Compound	Symmetry	Case	Method	Remark	Result
trigonal HgZn3S4	#156	-	LDA	-	orientationally averaged effective hole mass (harmonic average) 0.339 m_0
orthorhombic BaPbTi2O6	#38	[001] axis strained uniaxially by -1.6%	GGA-PBEsol	doubtful	orientationally averaged effective hole mass (harmonic average) 0.890 m_0
InI	-	sheet	GLLB-SC	-	orientationally averaged effective hole mass (harmonic average) 0.429 m_0
orthorhombic HfGe3O8	#71	cell parameters taken from TiGe3O8	GGA-PBE	-	orientationally averaged effective hole mass (harmonic average) 1.523 m_0
monoclinic Si5GeN8	#6	-	GGA-PBE	-	orientationally averaged effective hole mass (harmonic average) 1.110 m_0
tetragonal GaAl2NP2	#119	-	GGA-PBE	-	orientationally averaged effective hole mass (harmonic average) 0.252 m_0
GaAlAs2	Pmc21	-	LDA	-	orientationally averaged effective hole mass (harmonic average) 0.168 m_0
orthorhombic GeHf2O6	#21	-2% isotropic strain within the (100) plane	r²SCAN	doubtful	orientationally averaged effective hole mass (harmonic average) 2.748 m_0
chalcopyrite AgInS2	#122	-1% isotropic strain within the (110) plane	r²SCAN	-	orientationally averaged effective hole mass (harmonic average) 0.363 m_0; ΔE vs. the undeformed cell 1.233 meV per atom; mean biaxial stress (tension positive) -0.800 GPa
PbCdSe2	P3m1	-	TASK	-	orientationally averaged effective hole mass (harmonic average) 0.856 m_0
SrCaTe2	R-3m	-	LDA	-	orientationally averaged effective hole mass (harmonic average) 0.298 m_0
Rb2KBiF6	Fm-3m	-	WC	-	orientationally averaged effective hole mass (harmonic average) 1.960 m_0
rhombohedral BePdF6	#148	-	WC	-	orientationally averaged effective hole mass (harmonic average) 3.069 m_0
orthorhombic Ga2AlN3	#36	-2.4% isotropic strain within the (001) plane	GGA-PBEsol	-	orientationally averaged effective hole mass (harmonic average) 0.601 m_0; ΔE vs. the undeformed cell 18.63 meV per atom; mean biaxial stress (tension positive) -11.51 GPa
Hf2GeSiO8	I-4	-	GGA-PBE	doubtful	orientationally averaged effective hole mass (harmonic average) 1.467 m_0
orthorhombic SrPbZr2O6	#25	cell parameters taken from SrPbTi2O6	GGA-PBE	-	orientationally averaged effective hole mass (harmonic average) 2.012 m_0
PbF2	P41212	-	GGA-PBEsol	doubtful	orientationally averaged effective hole mass (harmonic average) 2.929 m_0
WSSe	-	sheet, +4% uniaxial strain along a shortest lattice vector	GGA-PBEsol	-	orientationally averaged effective hole mass (harmonic average) 0.400 m_0; ΔE vs. the undeformed cell 17.31 meV per atom; uniaxial stress (tension positive) 4.602 N/m
orthorhombic BaHfTi2O7	#74	at 8 GPa	GGA-PBEsol	-	orientationally averaged effective hole mass (harmonic average) 0.726 m_0
monoclinic RbCuH2O2	#5	cell parameters taken from KCuH2O2	r²SCAN	doubtful	orientationally averaged effective hole mass (harmonic average) 4.109 m_0
Ruddlesden–Popper Sr3Ti2O7	-	-	GGA-PBE	-	orientationally averaged effective hole mass (harmonic average) 1.413 m_0
Mg2SnGeO6	R3	-	LAK	doubtful	orientationally averaged effective hole mass (harmonic average) 1.978 m_0
trigonal RbAu3Se2	#164	+3.6% (0001) biaxial strain, out-of-plane dimension fixed	LDA+SOC	-	orientationally averaged effective hole mass (harmonic average) 0.478 m_0
Mg2In2O5	P63/mmc	-	rSCAN	doubtful	orientationally averaged effective hole mass (harmonic average) 3.602 m_0
TlI	-	nanosheet, ε_biax = +2% in plane	GGA-PBE	-	orientationally averaged effective hole mass (harmonic average) 0.404 m_0; ΔE vs. the undeformed cell 3.773 meV per atom; average in-plane stress σ_2D (+ tensile, − compressive) 0.455 N/m
Ga4AlP5	Cm	+2% biaxial strain in the (001) plane, other dimensions held	GGA-PBEsol	-	orientationally averaged effective hole mass (harmonic average) 0.198 m_0
rhombohedral Sc3InAlN5	#160	[1-100] axis strained uniaxially by -2%	GGA-PBE	-	orientationally averaged effective hole mass (harmonic average) 0.564 m_0; ΔE vs. the undeformed cell 4.765 meV per atom; uniaxial stress (tension positive) -6.761 GPa
SnSi3O8	C2	-	GGA-PBEsol	doubtful	orientationally averaged effective hole mass (harmonic average) 4.149 m_0
monoclinic SnO2	#5	-	GGA-PBEsol	doubtful	orientationally averaged effective hole mass (harmonic average) 6.155 m_0
trigonal Ca2NF	#164	-	GGA-PBEsol	doubtful	orientationally averaged effective hole mass (harmonic average) 1.247 m_0
Mg2Cd2Se3Te	P3m1	-	GGA-PBE	-	orientationally averaged effective hole mass (harmonic average) 0.419 m_0; G_VRH 14.26 GPa; E_VRH 38.38 GPa; C11 61.43 GPa; C12 33.76 GPa
monoclinic TlGaSTe	#6	-	PBE+D4	-	orientationally averaged effective hole mass (harmonic average) 0.902 m_0